Calculated properties

Formula	Space group	System	measured	Theory	Remark	Result
Ta₂WVSe₈	P3m1	-	-	rev-vdW-DF2	-	E_f -0.7 eV/atom
Co₆PtNi	C2/m	+2.4% axial strain in the [100] direction	-	EAM (force field)	-	energy difference ΔE with respect to the unstrained lattice 2.397 meV per atom; applied uniaxial stress (σ > 0 for tension) 2.837 GPa
Cd₅Mg₂S₆Se	R3m	-	-	PET-OMat-S+D3(BJ) (machine-learned potential)	-	atomic volume 25 A^3/atom
Hf₂MnCo₃	P6₃/mmc	-	-	DFT (PBEsol)	not the ground state	atomic volume 13 A^3/atom
Sc6WO12	R-3	-1% uniaxial strain along [1-100]	-	hybrid DFT (HSE06)	-	calculated minimum direct band gap 4.878 eV; energy difference ΔE with respect to the unstrained lattice 0.716 meV per atom; applied uniaxial stress (σ > 0 for tension) -1.836 GPa
Ni₇Co	R3̄m	using the Fe₇Co cell parameters	-	AM05	-	DOS within ~0.2 eV of EF 1.683 states/eV per atom; spin polarization P close to the Fermi level -73.35 %; maximum spin magnetic moment on a single atom 1.875 μ_B
K₂TeCl₄I₂	I4/mmm	-	-	DFT (r2SCAN)	-	calculated minimum direct band gap 2.343 eV
Ca₂HgO₃	Immm	-	-	M08-SO	-	calculated E_gap 4.0 eV
In₃AlNSb₃	P3m1	using the In₃AlNAs₃ cell parameters	-	MS-B86bl	-	DOS within ~0.2 eV of EF 0.143 states/eV per atom
C₈H₄I₂O₂	C2/c	-	-	rVV10	-	atomic volume 14 A^3/atom
CoPdSi	P4/nmm	-	-	MACE-MPA-0 (machine-learned potential)	-	single-crystal elastic constant C44 40.24 GPa; Poisson's ratio νH in the Hill approximation 0.344; vL (polycrystal) 5.548 km s⁻¹; transverse elastic wave velocity in the polycrystal 2.702 km s⁻¹; Debye temperature ΘD from the average sound velocity 377.4 K
ordered Pb₂HgSe₁.₅Te₁.₅	Cm	at 1.5 GPa	-	DFT (PBEsol)	-	atomic volume 28 A^3/atom
Ru₄IrCo	P3m1	-1.6% axial strain in the [112̄0] direction	-	DFT-LDA	-	total magnetic moment per atom 0.2 μB per atom
Ge₂PbC₂	C2/m	-	-	DFT-LDA	doubtful: the k-mesh, or the interpolation on it, may be too coarse	DOS within ~0.2 eV of EF 0.316 states/eV per atom
CoAg₄Cu₅	P3m1	-	-	PET-OMat-S (machine-learned potential)	-	Voigt–Reuss–Hill shear modulus 33.23 GPa; E_VRH 91.08 GPa; single-crystal elastic constant C11 172.3 GPa; single-crystal elastic constant C12 110.3 GPa; single-crystal elastic constant C13 76.95 GPa; single-crystal elastic constant C33 181.8 GPa
Hg₆STe₅	P3m1	-	-	DFT (PBEsol)	-	atomic volume 33 A^3/atom
powellite (calcium molybdate)	-	[110]–[001] shear strain: +2.25%	-	PET-OMat-S (machine-learned potential)	-	energy difference ΔE with respect to the unstrained lattice 0.594 meV per atom; shear stress 0.643 GPa
La₄BiS₇	P4̄m2	-	-	DFT (PBEsol)	-	DOS within ~0.4 eV of EF 0.220 states/eV per atom
Ti₃Rh₂Cu₂Al	Pmm2	+2.4% (001) biaxial strain	-	hybrid DFT (HSE06)	-	calculated E_gap 0.0 eV
SrCoF₆	R3̄m	-	-	hybrid DFT (HSE06)	doubtful: the cell isn't fully relaxed	E_f -2.6 eV/atom
K₂SrCd₂Te₄	C2/m	-0.8% (010) biaxial strain	-	DFT (PBEsol)	-	calculated E_gap 1.2 eV
Ba4PtAu	C2/m	-	-	DFT (r2SCAN)	-	a 17.26 Å; lattice constant b 4.651 Å; c 8.123 Å; D_calc 5.405 g/cm3; mean nearest-neighbor separation 3.152 Å; β (conventional cell) 117.5 degrees
ordered Cd₀.₂₅Hg₀.₇₅S	P4̄3m	-	-	DFT (PBEsol)	-	atomic volume 25 A^3/atom
Pd₈CuAgIn₆	I4/mmm	-	-	DFT (r2SCAN)	-	atomic volume 17 A^3/atom
ordered FrNa₀.₅Li₀.₅Se	P4̄m2	using the Fr₂NaLiTe₂ cell parameters	-	SOGGA11-X	-	calculated minimum direct band gap 3.678 eV
UTi₂	Fd3̄m	-	-	DFT (r2SCAN)	-	atomic volume 18 A^3/atom
Fe₆AlSi	R3̄m	-	-	PET-OMat-S (machine-learned potential)	-	K0 166 GPa
TiAuF6	Fm-3m	-	-	SOGGA	-	calculated E_gap 0.0 eV
InCuFe₂Se₄	I4̄2m	-	-	hybrid DFT (HSE06)	-	maximum spin magnetic moment on a single atom 3.408 μ_B
CaCdAs	C2/m	-	-	hybrid DFT (HSE06)	-	D_calc 4.842 g/cm3; mean nearest-neighbor separation 2.823 Å; a 10.26 Å; lattice constant b 4.312 Å; c 7.196 Å; β (conventional cell) 101.4 degrees
SrVB4	P6/mmm	-	-	PBEsol+DMFT	-	largest screened d-shell local moment in the paramagnetic phase 0.163 μ_B; largest unscreened (instantaneous) d-shell local moment 1.772 μ_B; quasiparticle mass renormalization 1.112
TiNi₃	I4/mmm	-	TiNi3 (P63/mmc): formation enthalpy -140.16 kJ/mol (298 K)	hybrid DFT (HSE06)	doubtful: it includes the strain energy of another functional's geometry	E_f -0.4 eV/atom